Simulation summary

- H-transfer step from adsorbed CH2CHCCH2 to the Ru(10-15) surface, CH2CHCCH2* → CH2CCHCH* + H*: harmonic transition-state theory on r²SCAN+rVV10//rev-vdW-DF2 (remark: the same calculation in rev-vdW-DF2 missed its lab check on barriers) log10 of the forward rate constant in s⁻¹ (200 °C) 11.3, log10 of the forward rate constant in s⁻¹ (300 °C) 11.6, log10 of the forward rate constant in s⁻¹ (400 °C) 11.9, log10 of the backward rate constant in s⁻¹ (300 °C, per site at unit coverages) 7.0
- H-loss step CH3NCH* → CH3NC* + H* on the ScSi(010) slab (Sc/Si-terminated, bulk cell edges c < a < b): harmonic transition-state theory on r²SCAN+rVV10//rev-vdW-DF2 (remark: the same calculation in rev-vdW-DF2 missed its lab check on barriers) log10 of the forward rate constant in s⁻¹ (200 °C) 5.0, log10 of the forward rate constant in s⁻¹ (300 °C) 6.4, log10 of the forward rate constant in s⁻¹ (400 °C) 7.4, log10 of the backward rate constant in s⁻¹ (300 °C, per site at unit coverages) 5.4
- Ta(CH3)(NH3)Cl2(ads) → Ta(NH3)Cl2(ads) + CH3(ads) on ε-TaN(10-11) (N termination): harmonic transition-state theory on optB88-vdW//rev-vdW-DF2 (remark: the same calculation in rev-vdW-DF2 missed its lab check on barriers) log10 of the forward rate constant in s⁻¹ (200 °C) 10.1, log10 of the forward rate constant in s⁻¹ (300 °C) 10.8, log10 of the forward rate constant in s⁻¹ (400 °C) 11.2, log10 of the backward rate constant in s⁻¹ (300 °C, per site at unit coverages) 5.2
- MoSi2(10-11) surface reaction CHCHCHCHCH* → CHCHCHCCH* + H* (hexagonal crystal structure, Si-terminated slab): harmonic transition-state theory on rev-vdW-DF2 (remark: this method missed its lab check on barriers) log10 of the forward rate constant in s⁻¹ (200 °C) 4.6, log10 of the forward rate constant in s⁻¹ (300 °C) 6.1, log10 of the forward rate constant in s⁻¹ (400 °C) 7.1, log10 of the backward rate constant in s⁻¹ (300 °C, per site at unit coverages) 3.2
- the reaction Ir(acac)(CO)2* + O* → Ir(CH3C(O)CC(CH3)O)(CO)2* + OH* on Ir(111), acac: acetylacetonate: harmonic transition-state theory on r²SCAN+rVV10//rev-vdW-DF2 (remark: the same calculation in rev-vdW-DF2 missed its lab check on barriers) log10 of the forward rate constant in s⁻¹ (200 °C, per site at unit coverages) -3.2, log10 of the forward rate constant in s⁻¹ (300 °C, per site at unit coverages) -0.6, log10 of the forward rate constant in s⁻¹ (400 °C, per site at unit coverages) 1.3, log10 of the backward rate constant in s⁻¹ (300 °C, per site at unit coverages) -0.2
- reaction Ti(CH3CH(CH3)O)3* → Ti(CH3CH(CH3)O)2* + CH3CH(CH3)O* on Si-terminated C49-TiSi2(021) (axes a < c < b): harmonic transition-state theory on rev-vdW-DF2 (remark: this method missed its lab check on barriers) log10 of the forward rate constant in s⁻¹ (200 °C) 7.7, log10 of the forward rate constant in s⁻¹ (300 °C) 8.5, log10 of the forward rate constant in s⁻¹ (400 °C) 9.2
- reaction RhCl(CO)2* + AlI3* → AlClI3* + Rh(CO)2* on the Al/Rh-terminated RhAl(110) surface: harmonic transition-state theory on r²SCAN+rVV10//rev-vdW-DF2 (remark: the same calculation in rev-vdW-DF2 missed its lab check on barriers; close to its periodic image, so may depend on the cell's size; no saddle, as the path falls straight to the products) log10 of the forward rate constant in s⁻¹ (200 °C, per site at unit coverages) -12.1, log10 of the forward rate constant in s⁻¹ (300 °C, per site at unit coverages) -7.7, log10 of the forward rate constant in s⁻¹ (400 °C, per site at unit coverages) -4.7, log10 of the backward rate constant in s⁻¹ (300 °C, per site at unit coverages) -11.1
- Langmuir–Hinshelwood step cyclo[CCHCHCHCHCH](a) + O(a) → cyclo[CCCHCHCHCH](a) + OH(a) over Mo(110): harmonic transition-state theory on optB88-vdW//rev-vdW-DF2 (remark: the same calculation in rev-vdW-DF2 missed its lab check on barriers) log10 of the forward rate constant in s⁻¹ (200 °C, per site at unit coverages) -2.7, log10 of the forward rate constant in s⁻¹ (300 °C, per site at unit coverages) 0.2, log10 of the forward rate constant in s⁻¹ (400 °C, per site at unit coverages) 2.2, log10 of the backward rate constant in s⁻¹ (300 °C, per site at unit coverages) 5.1
- the reaction CHCHCO* → CCHCO* + H* on Co(0001): harmonic transition-state theory on r²SCAN+rVV10//rev-vdW-DF2 (remark: the same calculation in rev-vdW-DF2 missed its lab check on barriers) log10 of the forward rate constant in s⁻¹ (200 °C) 5.9, log10 of the forward rate constant in s⁻¹ (300 °C) 7.2, log10 of the forward rate constant in s⁻¹ (400 °C) 8.1, log10 of the backward rate constant in s⁻¹ (300 °C, per site at unit coverages) 8.4
- SiH2SiH2* dissociation to 2 SiH2* on the Si termination of Mo3Si(110): harmonic transition-state theory on optB88-vdW//rev-vdW-DF2 (remark: the same calculation in rev-vdW-DF2 missed its lab check on barriers; a lower path, on which other bonds change too, may exist) log10 of the forward rate constant in s⁻¹ (200 °C) 5.8, log10 of the forward rate constant in s⁻¹ (300 °C) 6.9, log10 of the forward rate constant in s⁻¹ (400 °C) 7.8, log10 of the backward rate constant in s⁻¹ (300 °C, per site at unit coverages) 5.3
- reaction Al(N(CH3)2)Cl2* → AlCl2* + N(CH3)2* on Al-terminated θ-CuAl2(001): harmonic transition-state theory on r²SCAN+rVV10//rev-vdW-DF2 (remark: the same calculation in rev-vdW-DF2 missed its lab check on barriers) log10 of the forward rate constant in s⁻¹ (200 °C) 0.9, log10 of the forward rate constant in s⁻¹ (300 °C) 3.1, log10 of the forward rate constant in s⁻¹ (400 °C) 4.7, log10 of the backward rate constant in s⁻¹ (300 °C, per site at unit coverages) 6.4, log10 of the reaction probability per collision from the gas (300 °C) 0.0
- Ti(N(CH3)2)2Cl2* + AlH(CH3)2* → Ti(N(CH3)2)2Cl* + AlH(CH3)2Cl* on the Al-terminated γ-TiAl(110) surface: harmonic transition-state theory on r²SCAN+rVV10//rev-vdW-DF2 (remark: the same calculation in rev-vdW-DF2 missed its lab check on barriers; the saddle is only one stage's, and another may be higher; DFT didn't follow the whole path; the slab's lower magnetic state isn't used) log10 of the forward rate constant in s⁻¹ (200 °C, per site at unit coverages) 2.7, log10 of the forward rate constant in s⁻¹ (300 °C, per site at unit coverages) 4.7, log10 of the forward rate constant in s⁻¹ (400 °C, per site at unit coverages) 6.0
- H-transfer step from adsorbed CH3NCH to the Rh(111) surface, CH3NCH* → CH3NC* + H*: harmonic transition-state theory on rev-vdW-DF2 (remark: this method missed its lab check on barriers) log10 of the forward rate constant in s⁻¹ (200 °C) 6.7, log10 of the forward rate constant in s⁻¹ (300 °C) 7.9, log10 of the forward rate constant in s⁻¹ (400 °C) 8.8, log10 of the backward rate constant in s⁻¹ (300 °C, per site at unit coverages) 5.2
- elementary step Nb(CO)3* + * → Nb(CO)2* + CO* on Si-terminated NbSi2(10-12): harmonic transition-state theory on rev-vdW-DF2 (remark: this method missed its lab check on barriers) log10 of the forward rate constant in s⁻¹ (200 °C) 9.5, log10 of the forward rate constant in s⁻¹ (300 °C) 10.0, log10 of the forward rate constant in s⁻¹ (400 °C) 10.4, log10 of the backward rate constant in s⁻¹ (300 °C, per site at unit coverages) 9.7
- F-transfer step from adsorbed Al(CH3)3F to the W(110) surface, Al(CH3)3F* → Al(CH3)3* + F*: harmonic transition-state theory on optB88-vdW//rev-vdW-DF2 (remark: the same calculation in rev-vdW-DF2 missed its lab check on barriers; a pose with a barely broken bond is lower; only an estimate, as no saddle converged) log10 of the forward rate constant in s⁻¹ (200 °C) 12.3, log10 of the forward rate constant in s⁻¹ (300 °C) 12.4, log10 of the forward rate constant in s⁻¹ (400 °C) 12.5
- reaction Ru(Me-amd)2(CO)2* → Ru(Me-amd)(CO)2* + Me-amd* on Al-terminated RuAl(100), Me-amd: N,N'-dimethylacetamidinate: harmonic transition-state theory on optB88-vdW//rev-vdW-DF2 (remark: the same calculation in rev-vdW-DF2 missed its lab check on barriers; the saddle is mainly another motion than the bond's breaking) log10 of the forward rate constant in s⁻¹ (200 °C) 2.1, log10 of the forward rate constant in s⁻¹ (300 °C) 4.0, log10 of the forward rate constant in s⁻¹ (400 °C) 5.3, log10 of the backward rate constant in s⁻¹ (300 °C, per site at unit coverages) -25.1, log10 of the reaction probability per collision from the gas (300 °C) 0.0
- the reaction AlHI* → AlH* + I* on Al/Co-terminated CoAl(110): harmonic transition-state theory on r²SCAN+rVV10//rev-vdW-DF2 (remark: the same calculation in rev-vdW-DF2 missed its lab check on barriers; the slab's lower magnetic state isn't used) log10 of the forward rate constant in s⁻¹ (200 °C) 5.8, log10 of the forward rate constant in s⁻¹ (300 °C) 6.9, log10 of the forward rate constant in s⁻¹ (400 °C) 7.7, log10 of the backward rate constant in s⁻¹ (300 °C, per site at unit coverages) 6.4
- reaction Al(C2H5)(dmap)* → Al(dmap)* + C2H5* on Al/Ni-terminated NiAl(110), dmap: 1-dimethylamino-2-propoxide: harmonic transition-state theory on optB88-vdW//rev-vdW-DF2 (remark: the same calculation in rev-vdW-DF2 missed its lab check on barriers) log10 of the forward rate constant in s⁻¹ (200 °C) 1.6, log10 of the forward rate constant in s⁻¹ (300 °C) 3.5, log10 of the forward rate constant in s⁻¹ (400 °C) 4.9, log10 of the backward rate constant in s⁻¹ (300 °C, per site at unit coverages) 9.9
- dissociation of SiHN(C(CH3)(NCH3))(CH3)* into SiN(C(CH3)(NCH3))(CH3)* and H* on Co/Si-terminated CoSi(100): harmonic transition-state theory on optB88-vdW//rev-vdW-DF2 (remark: the same calculation in rev-vdW-DF2 missed its lab check on barriers) log10 of the forward rate constant in s⁻¹ (200 °C) 10.5, log10 of the forward rate constant in s⁻¹ (300 °C) 10.9, log10 of the forward rate constant in s⁻¹ (400 °C) 11.3, log10 of the backward rate constant in s⁻¹ (300 °C, per site at unit coverages) 13.1
- the reaction SiH3SiH2SiH2* → SiH2SiH2* + SiH3* on Ru/Si-terminated CsCl-type RuSi(110): harmonic transition-state theory on RPBE//rev-vdW-DF2 (remark: an adsorbate has partly split; the saddle has no imaginary mode on a rigid slab; an earlier saddle may be higher; further bonds break past the saddle) log10 of the forward rate constant in s⁻¹ (200 °C) 0.3, log10 of the forward rate constant in s⁻¹ (300 °C) 2.4, log10 of the forward rate constant in s⁻¹ (400 °C) 3.8
- reaction SiI* → I* + Si* on Si-terminated TiSi(210) (axes b < c < a): harmonic transition-state theory on optB88-vdW//rev-vdW-DF2 (remark: the same calculation in rev-vdW-DF2 missed its lab check on barriers) log10 of the forward rate constant in s⁻¹ (200 °C) 11.0, log10 of the forward rate constant in s⁻¹ (300 °C) 11.2, log10 of the forward rate constant in s⁻¹ (400 °C) 11.4, log10 of the backward rate constant in s⁻¹ (300 °C, per site at unit coverages) 9.3
- SiI* dissociation to I* + Si* over Si-terminated NiSi2(111): harmonic transition-state theory on rev-vdW-DF2 (remark: this method missed its lab check on barriers; the saddle is mainly another motion than the bond's breaking) log10 of the forward rate constant in s⁻¹ (200 °C) 9.1, log10 of the forward rate constant in s⁻¹ (300 °C) 9.6, log10 of the forward rate constant in s⁻¹ (400 °C) 10.0, log10 of the backward rate constant in s⁻¹ (300 °C, per site at unit coverages) 6.3
- SiCl2I* → SiCl2* + I* on the Si-terminated CoSi2(111) surface: harmonic transition-state theory on RPBE//rev-vdW-DF2 log10 of the forward rate constant in s⁻¹ (200 °C) 11.8, log10 of the forward rate constant in s⁻¹ (300 °C) 11.9, log10 of the forward rate constant in s⁻¹ (400 °C) 11.9, log10 of the backward rate constant in s⁻¹ (300 °C, per site at unit coverages) 7.9
- SiH4_ads + F_ads → SiH3_ads + HF_ads over PtSi(011) with Si termination (cell axes b < a < c): harmonic transition-state theory on r²SCAN+rVV10//rev-vdW-DF2 (remark: the same calculation in rev-vdW-DF2 missed its lab check on barriers) log10 of the forward rate constant in s⁻¹ (200 °C, per site at unit coverages) -7.1, log10 of the forward rate constant in s⁻¹ (300 °C, per site at unit coverages) -3.8, log10 of the forward rate constant in s⁻¹ (400 °C, per site at unit coverages) -1.5, log10 of the backward rate constant in s⁻¹ (300 °C, per site at unit coverages) 4.7